r²SCAN predicts that P at the Σ9 (111)/(-1-15)[1-10] asymmetric tilt grain boundary in fcc Cu (substituting for Cu 1.6 Å from the boundary plane, one solute atom per 1.00 nm²) (remark: this method missed its lab check) has a segregation energy from a substitutional site in bulk Cu (negative if bound) of -0.36 eV.
r²SCAN gives missing O atom near the interface of a HfO2 film on GaN(0001) (1.5 Å into the amorphous HfO2 from interface 2, the N face, (000-1), of GaN against HfO2, total charge +1, reaction: H in the O vacancy → the vacancy + H on a nearby anion) (remark: one path at one site in one model; only H's modes are counted; not checked against measurements) a zero-point correction to the forward barrier (with hydrogen) of -0.057 eV, a zero-point correction to the forward barrier (with deuterium) of -0.040 eV, a zero-point correction to the reverse barrier (with hydrogen) of -0.152 eV, a zero-point correction to the reverse barrier (with deuterium) of -0.107 eV, a zero-point correction to the reaction energy (with hydrogen) of 0.095 eV and a zero-point correction to the reaction energy (with deuterium) of 0.067 eV.
PBE0-D3(BJ)/SMD//B3LYP-D4 predicts that the aqueous cleavage of the Al-N bond of AlCl2(H2O)-NH2 (a cluster model of AlN) by HCl (3 further explicit waters, etchant at 1 mol/L, its parts already together, a path on which the metal first binds the new group) (remark: this method missed its lab check; the change with temperature is unreliable; the metal has fewer neighbors than in many solids, so may react far more easily than its film; the metal may hold too few waters; ωB97M-V's barriers on metals are below measured ones) has a log10 of the Eyring rate per bond in s⁻¹ (80 °C, 1 mol/L of preassociated etchant) of 0.4.
r²SCAN with HSE06 band edges predicts that Hf incorporated on the Mg sublattice in ordered Mg0.25Zn0.75Se (P-43m) (chemically ordered alloy, growth conditions giving the lowest formation energy, Δμ(Hf) = -1.25 eV, Δμ(Mg) = -1.24 eV with respect to elemental Hf and Mg) (remark: not checked against measurements) has a formation energy with Fermi level at valence band top (charge +2) of -1.66 eV and a formation energy with Fermi level in mid gap of 0.98 eV.
r²SCAN gives a substitutional Sb atom complexed with a substitutional Te atom in Si-I (net spin moment: 0 μB for charge +1, 1 μB for charge 0) (remark: it has rearranged away from the named sites; depends on the cell's size; such values missed their lab check) an emission width at 0 K (hole capture at charge 0) of 0.06 eV.
RPBE on rescaled r²SCAN geometries gives a single He atom inserted into amorphous MoN (in one cell, at the most stable site, with nearby atoms N 2.21, N 2.28, N 2.30, N 2.36, N 2.41, N 2.46, Mo 2.60, Mo 2.65, Mo 2.74, Mo 2.79, Mo 2.82, Mo 2.85, Mo 3.04 Å away, without zero-point energy) (remark: not checked against measurements; a learned potential made the glass) a solution energy at the most stable site (per atom, from He gas) of 1.23 eV.
LAK on r²SCAN geometries gives an O atom (of a hydroxyl; neighbours Zn at 1.96 Å (which has 4 O), Zn at 2.18 Å (5 O), In at 2.28 Å (6 O); H at 1.000 Å; 1.0 Å from the defect) at interstitial H (charge -1; as a hydroxyl; nearest metals Zn at 2.5 Å, Zn at 2.7 Å, In at 2.8 Å, Zn at 2.8 Å and In at 3.1 Å) in a-In-Zn-O (cation ratio In:Zn = 1:2) (remark: such values missed their lab check; a learned potential made the glass; it may ionize in a larger cell; metals trap two of the electrons, and in HSE06 such forms are almost never as stable as charge +1; includes a lasting rearrangement of the glass) a quadrupole coupling C_Q of ¹⁷O of -4.31 MHz and a field-gradient asymmetry η of 0.52.
r²SCAN on HSE06 geometries predicts that F on O's site next to P on Si's site in HfSiO4 (I41/amd) (charge +1, spin 1/2, about Cs symmetry, nucleus: Si with 4 O at 1.62 to 1.65 Å, 2.71 Å from the atom with the most spin) (remark: this charge is never the stable one) has a net spin on the atom (in its Voronoi cell) of 0.020 electrons.
HSE gives Ta incorporated on the Hf sublattice in ordered Hf0.5Zr0.5O2 (Pc) (polar orthorhombic phase, Hf and Zr in alternate (001) planes, charge 0, spin 1/2, about C1 symmetry, nucleus: O with 1 Ta at 2.04 Å, 1 Zr at 2.14 Å and 1 Hf at 2.15 Å, 2.04 Å from the atom with the most spin) a net p spin on the atom (in its PAW sphere) of 0.004 electrons.
r²SCAN with semicore states gives a Zn atom (bonded to 4 O at 1.94 to 2.05 Å) in a-Ga-Zn-O (cation ratio Ga:Zn = 1:5) (non-defective cell, melt-quench realization 4) (remark: such values missed their lab check; a learned potential made the glass) a quadrupole coupling C_Q of ⁶⁷Zn of 24.0 MHz.
DD-r²SCAN predicts that Au on Ga's site in beta-Ga2O3 (C2/m) (on the Ga site with 6 O neighbours at a mean 2.00 Å, net spin 1 μB at charge +1 and 0 μB at charge 0) (remark: the host also self-traps holes; such barriers missed their lab check, and real ones can be far lower) has a classical capture barrier from the configuration-coordinate curves (hole capture at charge 0) of 0.66 eV and a Marcus capture barrier (hole capture at charge 0) of 0.39 eV.
r²SCAN+rVV10//rev-vdW-DF2 predicts that adsorbed Si2Cl6 on Me-amd-precovered (1.9 nm⁻²) Ni/Si-terminated NiSi(111) (1.54 nm² cell, Me-amd: N,N'-dimethylacetamidinate) (remark: the same calculation in rev-vdW-DF2 missed its lab check on clean surfaces; the search may have missed a lower arrangement of the layer) has an adsorption energy (negative if bound) of -0.72 eV.